Simulation summary

thortveitite-type magnesium pyroarsenate, +1% uniaxial strain parallel to [010] by GGA-PBEsol -> mh* (harmonic average over directions) 1.354 mₑ, median energy of optical excitations 9.735 eV, strain energy per atom 0.295 meV atom⁻¹, σ_uniaxial (tensile > 0) 0.938 GPa
monoclinic SnPb5Se3TeS2 [Cm] by GGA-PBEsol -> average distance from the Pb site to its 6 nearest neighbors 3.049 Å
Co2PdPtFe8 [C2/m] by HSE12s -> electronic DOS in a window of about ±0.4 eV centered on the Fermi energy 0.396 states/eV per atom, spin polarisation of the electronic states near the Fermi level -40.49 %, largest local spin magnetic moment μ_spin 3.345 μB
monoclinic C8H4As2 [P2_1/c], pressurized to 2 GPa by DSH -> computed minimum direct energy gap 2.253 eV
Pb3HgS4 [P4/mmm] by GGA-PBEsol -> electronic DOS in a window of about ±0.2 eV centered on the Fermi energy 0.115 states/eV per atom
CuGaSb [I4mm] by LDA -> electronic DOS in a window of about ±0.2 eV centered on the Fermi energy 0.387 states/eV per atom, Fermi-surface average of vF 9.221 10⁵ m/s
tetragonal Pd4Cu3Ge [I4/mmm], +1.2% (001) biaxial strain by MACE-MPA-0 (machine-learned potential) -> mean atomic volume 14.0 Å^3/atom
monoclinic CuInW2O8 [C2/c] by GGA-PBEsol (remark: doubtful) -> CBM effective mass 1.36 mₑ
monoclinic BaSrNH [Cm], -2% (010) biaxial strain by HSE06@PBE -> computed VBM–CBM gap 2.87 eV
orthorhombic NiAg4 [Immm] by SevenNet-l3i5 (machine-learned potential) -> GH 32.49 GPa, VRH Young's modulus 89.02 GPa, Poisson's ratio (Voigt–Reuss–Hill average) 0.370, longitudinal sound velocity vl (polycrystalline) 4.030 km s⁻¹, polycrystalline transverse sound velocity 1.830 km s⁻¹, Debye temperature ΘD from the average sound velocity 239.9 K
tetragonal Mg4ScAg5 [P4/mmm] by r²SCAN -> mean atomic volume 18.4 Å^3/atom
Mg2LaRh [Cmcm] by PET-MAD-S 1.6 (machine-learned potential) -> mean atomic volume 22.7 Å^3/atom
Ru9Co [P-6m2] by PET-OMat-S (machine-learned potential) (remark: without LO-TO splitting) -> highest phonon wavenumber at q = 0 (without LO–TO splitting) 256 cm-1
D019 Ti3In [P6_3/mmc], +0.5% uniaxial strain parallel to [1-100] by r²SCAN -> mean transverse strain ε_trans -0.156 %
rhombohedral RuCuZn2 [R-3m] by PET-OMAD-S (machine-learned potential) -> mean atomic volume 12.9 Å^3/atom
hexagonal InCuAl2O4 [P-6m2], uniaxial [11-20] strain of -2.25%, laterally clamped by GGA-PBEsol -> min. optical phonon freq. at Γ (imag. as negative) 57.37 cm-1